Calculated properties

Q: What does PBEsol on rescaled r2SCAN geometries give for the C_i-O_i defect pair in Rh (rhodium) in Fm-3m (supercell, N_sites = 108) (remark: not checked against measurements; may not be converged with the cell's size)?
A: The E_b of the most stable configuration found (E_b > 0 for attraction) is 0.025 eV.

Q: What does harmonic transition-state theory on r2SCAN+rVV10//rev-vdW-DF2 give for WO2Cl2* → WO2Cl* + Cl* on the Si-terminated tetragonal WSi2(112) surface with 4.0 N(CH3)2/nm² preadsorbed (periodic surface cell of 1.24 square nanometres) (remark: the same calculation in rev-vdW-DF2 missed its lab check on clean surfaces' barriers; the surface itself rearranges; the layer rearranges into a higher form than its reference, and a lower one may exist; the saddle has no imaginary mode on a rigid slab; may be too fast, as any rise to the separated fragments isn't counted)?
A: The log10 k_fwd (s⁻¹) at 200 °C is 4.0, the log10 k_fwd (s⁻¹) at 300 °C is 5.5 and the log10 k_fwd (s⁻¹) at 400 °C is 6.5.

Q: What does PBEsol on r2SCAN+rVV10 geometries give for a 6-cation-layer (0001) free-standing slab of La2O3 in the hexagonal P-3m1 phase (indexed on a 3.9 × 3.9 × 6.1 Å cell, 2×2 supercell, clean, 1 Y substituting for La per 53 Å² cell in the outermost cation layer) (remark: not checked against measurements)?
A: The solution energy (taking up bixbyite Y2O3 and giving off hexagonal La2O3) is 0.654 eV per Y and the doping-induced change in the vacuum level difference (dopant-side surface minus opposite surface) is -0.12 eV.

Task: estimate the RPBE//r2SCAN+rVV10 result for the reaction GeCl4(g) + H* → GeCl3* + HCl(g) (exchange with a surface group; the two bonds swap partners) at a surface Ge atom next to Si on 2×1-reconstructed silicon (001) surface passivated with hydrogen (computational cell spanning 2.36 nm^2) (remark: not checked against measurements).
Answer: reactant E_ad (negative for exothermic adsorption) 0.29 eV and E_rxn (non-interacting reactants to non-interacting products) 0.07 eV

Task: estimate the harmonic transition-state theory on optB88-vdW//rev-vdW-DF2 result for MoF5* → MoF4* + F* on the Si-terminated tetragonal MoSi2(112) surface with 3.2 N(CH3)2/nm² preadsorbed (periodic surface cell of 1.24 square nanometres) (remark: the same calculation in rev-vdW-DF2 missed its lab check on clean surfaces' barriers; an adsorbed state may be short-lived; it may split as it lands; no saddle, as the path falls straight to the products; may be too fast, as any rise to the separated fragments isn't counted; further bonds break past the saddle).
Answer: log10 k_fwd (s⁻¹) at 200 °C 10.5, log10 k_fwd (s⁻¹) at 300 °C 10.9 and log10 k_fwd (s⁻¹) at 400 °C 11.1

Task: estimate the LC-ωPBE-D3(BJ)/SMD//B3LYP-D4 result for the aqueous cleavage of the Ga-N bond of Ga(OH)2(H2O)-NHGa(OH)2(H2O) (a cluster model of GaN) by oxalic acid (3 further explicit waters, etchant at 1 mol/L, a path on which the metal first binds the new group) (remark: this method missed its lab check; rough, as its top isn't a saddle; the metal has fewer neighbors than in many solids, so may react far more easily than its film; the metal may hold too few waters; ωB97M-V's barriers on metals are below measured ones; forms with a further bridge, which can be much lower, were left out).
Answer: Gibbs free energy barrier at 25 °C (largest rise from the reactants or any preceding minimum) 80.4 kJ/mol and decadic logarithm of the Eyring–Polanyi rate per bond in s⁻¹ at 25 °C with etchant at 1 mol dm⁻³ -1.3

Q: What does DFT-r2SCAN give for an O atom (bonded to 3 In and 1 Ga; 2.71 Å from the defect) at an O vacancy holding two H (charge 0; as two H on metals; the missing O was bonded to 3 In and 1 Ga; nearest metals Ga at 1.8 Å, In at 2.3 Å, In at 2.4 Å, In at 2.5 Å and In at 3.6 Å) in amorphous In-Ga-Zn oxide (In:Ga:Zn = 10:1:1) (remark: not checked against measurements; a learned potential made the glass; includes a lasting rearrangement of the glass; with the core hole its sign may differ)?
A: The initial-state oxygen 1s core-electron binding energy minus its mean value in the film without defects is 0.01 eV and the initial-state oxygen 1s core-electron binding energy minus that of the same atom without the defect is -0.05 eV.

Q: What does r2SCAN ΔSCF give for a Ga atom (with a share of the trapped electrons; neighbours O at 1.88, 1.90 and 1.91 Å; nearest metal Ga at 2.56 Å; 1.63 Å from the defect) at an O vacancy with one H 2.8 Å away (charge -1; as H on metal; the missing O was bonded to 2 Ga and 2 Zn; the metals nearest to the vacant site are Ga at 1.5 Å, Ga at 1.6 Å, Zn at 2.5 Å, Zn at 2.8 Å and Ga at 3.6 Å) in low-density amorphous InGaZnO4 (5.24 g/cm³) (remark: not checked against measurements; a learned potential made the glass; metals trap two of the electrons, and in HSE06 such forms are almost never as stable as charge +1; without the cell's charged background, about 0.2 eV higher per unit of positive charge)?
A: The Ga 2p chemical shift in binding energy, referenced to the average of all Ga sites in the defect-free film is -0.36 eV.

Q: What does r2SCAN+rVV10 give for Ruddlesden-Popper Sr5Ti4O13 with 4 Sr replaced by Ca per 2 formula units (space group C2221, fully optimized lattice, most stable atomic arrangement found) (remark: not checked against measurements)?
A: The maximum O displacement from the ideal position is 0.45 Å.

Task: estimate the r2SCAN on HSE06 geometries result for Nb on Zr's site next to Sr on Zr's site in monoclinic ZrO2 in P21/c (charge 0, spin 1/2, about C1 symmetry, nucleus: Sr with 7 O at 2.34 to 2.47 Å, part of the defect, 2.38 Å from the atom with the most spin) (remark: this charge is never the stable one).
Answer: site spin magnetisation (Voronoi-cell integration) 0.017 electrons

Q: What does RPBE give for a Si dangling bond (backed by three O) near the interface of SiO2 on Si0.75Ge0.25(110) strained to Si (4.3 Å into the amorphous SiO2 from interface 2, total charge 0, reaction: Si• + HCl → Si-Cl + H) (remark: one path at one site in one model; an end point may not be fully relaxed; not checked against measurements)?
A: The E_IS − E(DB⁰) − E(HCl, gas) is 1.48 eV, the final-state energy relative to the isolated neutral dangling bond and gas-phase HCl is 0.73 eV and the E(separated products) − E(separated reactants) is 0.53 eV.

Task: estimate the rev-vdW-DF2 result for CH3* on Si-terminated CoSi2(111) precovered by CH2CHCH2* at 6.3 nm⁻² (periodic surface cell of 1.12 square nanometres) (remark: the surface itself rearranges; the search may have missed a lower arrangement of the layer).
Answer: shortest adsorbate-to-substrate C–Si bond distance 1.89 Å and longest carbon-hydrogen bond length in the adsorbate 1.10 Å

Task: estimate the rev-vdW-DF2//r2SCAN+rVV10 result for the reaction 1/2 O2(g) → O(surface) on O-covered Ta(110) at a coverage of 9.8 O atoms/nm², starting from the clean surface (in-plane supercell area: 0.92 nm2) (remark: r2SCAN+rVV10 missed its lab check).
Answer: mean energy change of the reaction on going from zero to this coverage -4.88 eV and average reaction energy from 6.5 per nm² to this coverage -4.61 eV

Task: estimate the DFT-HSE06 result for polar orthorhombic (Pca21) Hf0.5Zr0.5O2 with Sc on 12.5% of the cation sites and W on 6.25% of the cation sites (stress-free, one quasi-random Hf13Zr13Sc4W2O64 cell) (remark: not checked against measurements).
Answer: unit-cell edge length a 5.263 Å, cell parameter b 5.029 Å and c-axis length 5.062 Å

Q: What does optB86b-vdW on r2SCAN geometries give for solute Ti atoms in NbAl3 (niobium trialuminide) in I4/mmm (element-rich limits at μ_i = μ_i(pure element) or where a vacancy formation energy reaches zero, other compounds neglected) (remark: the same calculation in r2SCAN missed its lab check; this route is in doubt)?
A: The equilibrium activation energy Q for diffusion via Al vacancies in the Nb-rich limit, measured from its lowest-energy site is 2.64 eV and the activation energy for Al-vacancy-mediated diffusion at equilibrium under Al-rich conditions, referenced to the most stable site is 5.26 eV.

Task: estimate the DFT-HSE06 result for a pair made of a B atom occupying a Si lattice site and C on the Si site in 4H-silicon carbide (global-minimum configuration found for each charge state) (remark: the pair may not be bound; not checked against measurements).
Answer: P_min (q = -1, E_F at VBM), lowest principal value of the elastic dipole tensor P_ij (P > 0 for expansion) -25.3 eV, middle eigenvalue of the elastic dipole tensor, charge state -1, E_F at the valence band maximum (positive for lattice expansion) -24.9 eV and highest elastic dipole principal value for the defect with charge -1, Fermi level at the top of the valence band (expansion positive) -20.1 eV